Simulation summary

TaCrW (space group P-4m2)
functional: rMGGAC
density of states within about 0.4 eV of the Fermi energy: 0.797 states/eV per atom

Zr<sub>8</sub>Fe<sub>2</sub>InGa<sub>5</sub> (space group I4/mmm)
functional: r²SCAN+rVV10
density of states within about 0.4 eV of the Fermi energy: 0.624 states/eV per atom

NiNbGe<sub>2</sub> (space group P4/nmm), spin polarisation off
functional: PBEsol
remark: doubtful: the average over energy may be far from the value at the Fermi level itself, and can even change the other way
density of states within about 0.4 eV of the Fermi energy: 0.612 states/eV per atom

AgIn<sub>8</sub>Bi<sub>2</sub> (space group C2/m), under biaxial strain of -3.6% in the (100) plane, other dimensions fixed
functional: vdW-DF-cx
density of states within about 0.4 eV of the Fermi energy: 0.428 states/eV per atom

Ru<sub>6</sub>Pt<sub>6</sub>CuNi<sub>3</sub> (space group Fmm2)
functional: r2SCAN
density of states within about 0.4 eV of the Fermi energy: 1.273 states/eV per atom

W<sub>2</sub>Mo<sub>2</sub>CrN<sub>5</sub> (space group P3m1), P3m1 atomic arrangement with 14% mixed pairs
functional: r2SCAN
density of states within about 0.4 eV of the Fermi energy: 0.653 states/eV per atom
energy difference ΔE with respect to the P3m1 arrangement having 9% dissimilar-atom pairs: 4.886 meV per atom

IrGe<sub>4</sub> (space group P3<sub>1</sub>21), (0001) plane strained biaxially by -4.5%
functional: PBEsol
density of states within about 0.4 eV of the Fermi energy: 0.257 states/eV per atom
strain energy: 55.61 meV per atom
direction-averaged in-plane stress σ<sub>ip</sub> (positive for tension): -11.98 GPa

Pt<sub>2</sub>NiCu<sub>9</sub> (space group Cmmm), (001) plane strained biaxially by +4.5%
functional: PBEsol
density of states within about 0.4 eV of the Fermi energy: 0.533 states/eV per atom
strain energy: 14.30 meV per atom
direction-averaged in-plane stress σ<sub>ip</sub> (positive for tension): 3.764 GPa